Calculated properties

F-substituted O site in an a-HfO2 stack with TiN(001) electrodes on both sides and 5.2 more O per square nanometre, 3-fold Hf-coordinated site in a-HfO2, 5.2 Å from the electrode's outermost plane at interface 1, 8.6×10¹³ cm⁻² by hybrid DFT (HSE06) (remark: one site in one model; not checked against measurements) -> E_f at the electrode's EF (F2 and O2 molecule references) -0.99 eV
an O vacancy in a stack of monoclinic ZrO2(010) between TiN(001) electrodes with 5.5 more O per nm², 6.7 Å from the electrode's outer plane at interface 2, in the monoclinic ZrO2, at a site bonded to 3 Zr, 9.2×10¹³ per cm² by LAK (remark: one site in one model; a lone defect's would differ; not checked against measurements) -> formation energy with EF at the electrode Fermi level, relative to O2 molecules 5.70 eV, E_scav of this O onto an interior N site of the electrode, that N pushed towards or into the interface (negative = favourable) 5.01 eV, scavenging energy for moving this site's O into an existing N vacancy in the electrode (negative = favourable) 0.97 eV, energy cost of taking O from this site to the nearer interface (negative = energy gain) 3.75 eV